{"formula": "TlAl(SO4)2", "sg": "R-3m", "xc": "DFT-HSE06", "calculated energy gap [eV]": 5.73}
{"formula": "rhombohedral Li2MoTcO6", "sg": "R3, rhombohedral", "xc": "r2SCAN+U", "calculated energy gap [eV]": 0.84}
{"formula": "LiLuS2", "sg": "P-3m1", "xc": "DFT-HSE06", "calculated energy gap [eV]": 2.88}
{"formula": "rhombohedral K4BeSb2", "sg": "R-3m, rhombohedral", "xc": "DD-RSH-CAM with spin-orbit coupling", "calculated energy gap [eV]": 2.18}
{"formula": "triclinic Bi8B27O36F9", "sg": "P1, triclinic", "xc": "r2SCAN+rVV10", "calculated energy gap [eV]": 0.34}
{"formula": "tetragonal Hf2Ir2Au", "sg": "P4/mbm, tetragonal", "xc": "DFT-PBE", "calculated energy gap [eV]": 0.00}
{"formula": "tetragonal Li2MgZnSb2", "sg": "P-4m2, tetragonal", "xc": "DFT-HSE06", "calculated energy gap [eV]": 1.54}
{"formula": "1T-PtS2", "xc": "DFT-HSE06", "calculated energy gap [eV]": 1.35, "experimental value": "band gap 0.95 eV (layer-type structure)"}
{"formula": "Na2ZrS3", "sg": "C2/m", "xc": "DFT-HSE06", "calculated energy gap [eV]": 2.66}
{"formula": "cubic NaPF6", "sg": "Fm-3m, cubic", "xc": "DFT-HSE06", "calculated energy gap [eV]": 9.80}
{"formula": "NiAs-type BaO", "sg": "P63/mmc", "xc": "r2SCANh", "calculated energy gap [eV]": 3.65, "experimental value": "BaO (Fm-3m): band gap 3.8 eV"}
{"formula": "orthorhombic K2Li2GeS4", "sg": "C222, orthorhombic", "xc": "DFT-HSE06", "calculated energy gap [eV]": 3.28}
{"formula": "tetragonal LiCu2SbS4", "sg": "P-42m, tetragonal", "xc": "DFT-HSE06", "calculated energy gap [eV]": 0.67}
{"formula": "cubic AlTaO4", "sg": "F-43m, cubic", "xc": "DFT-HSE06", "calculated energy gap [eV]": 6.45}
{"formula": "monoclinic BaPbTiO4", "sg": "P2_1, monoclinic", "xc": "DFT-HSE06", "calculated energy gap [eV]": 4.32}
{"formula": "orthorhombic RbNaNiP2", "sg": "Cmcm, orthorhombic", "xc": "DFT-HSE06", "calculated energy gap [eV]": 1.77}
{"formula": "ZnPtO3", "sg": "R3c", "xc": "vdW-DF-cx", "calculated energy gap [eV]": 0.96}
{"formula": "perovskite HgTiO3", "sg": "R-3c, rhombohedral", "xc": "DFT-HSE06", "calculated energy gap [eV]": 2.79}
{"formula": "InTa7O19", "sg": "P-6c2", "xc": "DFT-HSE06", "calculated energy gap [eV]": 3.70}
{"formula": "triclinic Mg2Hf2Zr3O12", "sg": "P1, triclinic", "xc": "DFT-PBE", "calculated energy gap [eV]": 4.01}
{"formula": "cubic KTaO3", "sg": "Fd-3m, cubic", "xc": "DFT-HSE06", "calculated energy gap [eV]": 4.82, "experimental value": "band gap 4.6 eV (powder)"}
{"formula": "orthorhombic GaI", "sg": "Pnma, orthorhombic", "xc": "r2SCAN+rVV10", "calculated energy gap [eV]": 1.78}
{"formula": "NaAlSiO4", "sg": "P-6", "xc": "DFT-HSE06", "calculated energy gap [eV]": 6.81}
{"formula": "PbPtO2", "sg": "Imma", "xc": "DFT-HSE06", "calculated energy gap [eV]": 1.05}